ωB97M-V//ωB97X-D3(BJ) predicts that the gas-phase abstraction MoO2(acac)2 + H → MoO2(CH3C(O)CHC(CH2)O)(acac) + H2 (acac: acetylacetonate) has a transmission coefficient κ (Eckart tunneling, highest TS, 100 °C) of 4.4, a transmission coefficient κ (Eckart tunneling, highest TS, 200 °C) of 2.4, a transmission coefficient κ (Eckart tunneling, highest TS, 300 °C) of 1.8 and a transmission coefficient κ (Eckart tunneling, highest TS, 400 °C) of 1.6. ωB97M-V//ωB97X-D3(BJ) predicts that the gas-phase dissociative electron attachment e⁻ + c-C4F7 → c-C4F6 + F⁻ (parent molecule: heptafluorocyclobutyl radical) (remark: not checked against measurements) has a thermochemical threshold Eth(0 K) of -1.04 eV. ωB97M-V//ωB97X-D3(BJ) predicts that gaseous SnF2 (name: tin difluoride) has a contribution of tin 5p atomic orbitals to the molecular orbital holding the excess electron in the relaxed anion of 90 %, a contribution of fluorine 2p atomic orbitals to the molecular orbital holding the excess electron in the relaxed anion of 7 % and a root-mean-square radius of the excess electron's orbital at the optimized anion geometry of 2.2 Å. transition-state theory with Eckart tunneling on PBE0-D3(BJ)//ωB97X-D3(BJ) predicts that the silyl-transfer reaction TiI4 + SiH2Cl2 → Ti(SiHCl2)I3 + HI in the gas phase (remark: not checked against measurements) has a log₁₀ of the second-order rate constant (cm³ molecule⁻¹ s⁻¹) in the infinite-pressure limit at 100 °C of -37.9, a log₁₀ of the second-order rate constant (cm³ molecule⁻¹ s⁻¹) in the infinite-pressure limit at 200 °C of -32.8, a log₁₀ of the second-order rate constant (cm³ molecule⁻¹ s⁻¹) in the infinite-pressure limit at 300 °C of -29.4 and a log₁₀ of the second-order rate constant (cm³ molecule⁻¹ s⁻¹) in the infinite-pressure limit at 400 °C of -27.0. r2SCAN gives wurtzite GaN with 12.5% Mg and 12.5% Zr on the cation sublattice (zero external stress, random alloy modelled by one Ga36Mg6Zr6N48 SQS) (remark: not checked against measurements) a c-axis longitudinal speed of sound under open-circuit conditions of 7.19 km s⁻¹. a mean-field microkinetic model on rev-vdW-DF2 (worse than guessing on published processes) predicts that thermal ALD of RhSi on Si-terminated MnP-type RhSi(011) (axes b < a < c) from Rh(acac)3, then SiH3N(CH3)2 (doses: 10 Pa for 2 s then 100 Pa for 10 s, with 5 s purges, acac: acetylacetonate) (remark: this model missed its lab check; growth from the precursor alone may be false; the model has no sink for the precursor's carbon, so any that stays limits growth; self-limited growth, with solid SiO2 favoured) has a net areal density of Rh atoms added per cycle at 300 °C of 0.22 atoms/nm², a net areal density of Si atoms added per cycle at 300 °C of 0.29 atoms/nm², a net areal density of Rh atoms added per cycle at 400 °C of 3.0 atoms/nm² and a net areal density of Si atoms added per cycle at 400 °C of 4.0 atoms/nm². rev-vdW-DF2 predicts that the reaction Mo(CH3C(CH2)(CH3)N)* → Mo* + CH3C(CH2)(CH3)N* on Mo/N-terminated β-Mo2N(001) (remark: the barrier may be too low, as DFT didn't follow the whole path) has a Mo–N distance in the transition state, breaking bond of 2.79 Å, a magnitude of the imaginary vibrational wavenumber at the saddle point, slab kept rigid of 102 cm^-1, a q_Bader(ads) at the TS of -0.92 e and a zero-point energy correction to the forward activation energy of -0.01 eV. rev-vdW-DF2 predicts that CH2C(O)CHC(C)O* on Rh(211) (remark: this method missed its lab check) has a ΔEf (vs. CH4(g), H2O(g), H2(g)) of 5.07 eV.